Simulation summary

With r2SCAN, we obtain for Ti2CuAl5 [P4/mmm, tetragonal] a minimum over directions of the r2SCAN phonon-limited resistivity ρ at 300 K of 6.82 μΩ·cm, a resistivity anisotropy ρ_max/ρ_min (r2SCAN) of 1.39, a r2SCAN electron-phonon resistivity at 77 K in the Ziman approximation of 0.67 μΩ·cm, a r2SCAN phonon-limited TCR at 300 K of 0.412 % per K, a Drude mean free time of electrons at 300 K from the r2SCAN functional of 28.5 fs and a Drude plasma frequency calculated with r2SCAN of 4.52 eV.

Calculations on CuSe [F-43m] with r2SCAN yield a minimum over directions of the r2SCAN phonon-limited resistivity ρ at 300 K of 18.65 μΩ·cm, a resistivity anisotropy ρ_max/ρ_min (r2SCAN) of 1, a r2SCAN electron-phonon resistivity at 77 K in the Ziman approximation of 3.59 μΩ·cm, a r2SCAN phonon-limited TCR at 300 K of 0.352 % per K, a Drude mean free time of electrons at 300 K from the r2SCAN functional of 7.8 fs and a Drude plasma frequency calculated with r2SCAN of 5.79 eV.

Calculations on beta-niobium monohydride with r2SCAN yield a minimum over directions of the r2SCAN phonon-limited resistivity ρ at 300 K of 8.75 μΩ·cm, a resistivity anisotropy ρ_max/ρ_min (r2SCAN) of 1.19, a r2SCAN electron-phonon resistivity at 77 K in the Ziman approximation of 1.18 μΩ·cm, a temperature coefficient of the phonon-limited resistivity at 300 K of 0.38 % per K, a Drude mean free time of electrons at 300 K from the r2SCAN functional of 16.0 fs and a Drude plasma frequency calculated with r2SCAN of 5.73 eV.

With r2SCAN, we obtain for TiAsTe [Immm, orthorhombic] a minimum over directions of the r2SCAN phonon-limited resistivity ρ at 300 K of 33.36 μΩ·cm.